Task: estimate the r2SCAN+rVV10 with HSE06 band edges result for F on Te's site in Cd2TeSe (space group P-4m2) (in the growth that favours it most).
Answer: charge-state +1 formation energy (EF at the VB maximum) 0.22 eV and charge-state -1 formation energy (EF at the VB maximum) 2.45 eV

Task: estimate the r2SCAN with HSE06 band edges result for a nickel-for-indium substitution in BaIn2O4 (space group P21/m, #11) (2e (0.84, 0.25, 0.89), under optimal growth conditions for forming this defect).
Answer: charge-state +3 formation energy (EF at the VB maximum) -0.44 eV, charge-state +1 formation energy (EF at the VB maximum) -0.88 eV, charge-state 0 formation energy (EF at the VB maximum) 0.56 eV and charge-state -1 formation energy (EF at the VB maximum) 2.74 eV

Task: estimate the r2SCAN with HSE06 band edges result for La on Ba's site in Ba2VN3 (space group Cmce) (site 8f at 0 0.14 0.58, in the growth that favours it most) (remark: further charges may be stable).
Answer: charge-state +1 formation energy (EF at the VB maximum) -2.39 eV and charge-state 0 formation energy (EF at the VB maximum) -0.01 eV

Q: What does r2SCAN+rVV10 with HSE06 band edges give for a missing strontium atom in Sr3Al2As4 (space group C2/c, #15) (Wyckoff site 8f, x = 0.12, y = 0.37, z = 0.54, optimal growth conditions for forming this defect) (remark: further charges may be stable)?
A: The charge-state +2 formation energy (EF at the VB maximum) is 2.58 eV, the charge-state -1 formation energy (EF at the VB maximum) is 2.33 eV and the charge-state -2 formation energy (EF at the VB maximum) is 2.50 eV.

Q: What does r2SCAN+rVV10 with HSE06 band edges give for a cobalt-for-gallium substitution in chalcopyrite silver gallium selenide (space group I-42d, #122) (growth conditions giving the lowest defect formation energy)?
A: The charge-state +2 formation energy (EF at the VB maximum) is 1.05 eV, the charge-state 0 formation energy (EF at the VB maximum) is 0.64 eV, the charge-state -1 formation energy (EF at the VB maximum) is 1.13 eV and the charge-state -2 formation energy (EF at the VB maximum) is 3.35 eV.

Task: estimate the r2SCAN+rVV10 with HSE06 band edges result for a thulium-for-strontium substitution in antiperovskite Sr3GeO (space group Pnma, #62) (Wyckoff 4c, x = 0.01, y = 0.25, z = 0.06, in the chemical potential limit that most favors the defect).
Answer: charge-state +1 formation energy (EF at the VB maximum) 0.51 eV and charge-state 0 formation energy (EF at the VB maximum) 1.24 eV

Task: estimate the r2SCAN with HSE06 band edges result for an aluminum-for-magnesium substitution in Sr2MgTeO6 (space group C2/m, #12) (growth conditions giving the lowest defect formation energy).
Answer: charge-state +1 formation energy (EF at the VB maximum) -2.10 eV and charge-state -1 formation energy (EF at the VB maximum) 6.18 eV

Q: What does r2SCAN+rVV10 with HSE06 band edges give for an aluminum-for-tellurium substitution in PtTeSe4 (space group C2/m, #12) (growth conditions giving the lowest defect formation energy) (remark: Its formation energy is below zero at every Fermi level, so either the crystal takes up this defect in bulk, or a competing phase that would limit it isn't listed)?
A: The charge-state 0 formation energy (EF at the VB maximum) is -0.20 eV and the charge-state -1 formation energy (EF at the VB maximum) is -0.20 eV.

Q: What does r2SCAN with HSE06 band edges give for a missing tantalum atom in barium cadmium tantalate (Ba3CdTa2O9) (space group P-3m1, #164) (growth conditions giving the lowest defect formation energy)?
A: The charge-state -5 formation energy (EF at the VB maximum) is 15.56 eV.

Q: What does r2SCAN with HSE06 band edges give for a vanadium-for-magnesium substitution in calcium magnesium pyrophosphate (CaMgP2O7) (space group P-1, #2) (growth conditions giving the lowest defect formation energy) (remark: further charges may be stable)?
A: The charge-state +2 formation energy (EF at the VB maximum) is -4.50 eV, the charge-state +1 formation energy (EF at the VB maximum) is -3.02 eV, the charge-state 0 formation energy (EF at the VB maximum) is 0.35 eV, the charge-state -1 formation energy (EF at the VB maximum) is 7.19 eV, the charge-state -2 formation energy (EF at the VB maximum) is 13.37 eV and the charge-state -3 formation energy (EF at the VB maximum) is 19.14 eV.

Task: estimate the r2SCAN+rVV10 with HSE06 band edges result for an yttrium-for-barium substitution in BaLaAuSeS2 (space group Cmcm, #63) (growth conditions giving the lowest defect formation energy) (remark: further charges may be stable).
Answer: charge-state +1 formation energy (EF at the VB maximum) 0.41 eV and charge-state -1 formation energy (EF at the VB maximum) 3.92 eV

Task: estimate the r2SCAN+rVV10 with HSE06 band edges result for a lanthanum-for-strontium substitution in Sr2ZnP2 (space group Cmc21, #36) (Wyck. 4a, frac. coords. 0 0.03 0, most defect-favoring growth limit).
Answer: charge-state +1 formation energy (EF at the VB maximum) -0.55 eV and charge-state 0 formation energy (EF at the VB maximum) 0.98 eV